Computed values

r2SCAN with independent particles and HSE06's gap gives NaGa5Ti2O12 [Pbam] a high-frequency dielectric constant ε$_∞$ in the independent-particle approximation of 3.82, an Abbe number of 31.3, a spread of the absorption onset energy E$_{onset}$ between polarisations of 0.17 eV and an optical absorption coefficient α at 589 nm of 0.00 per μm.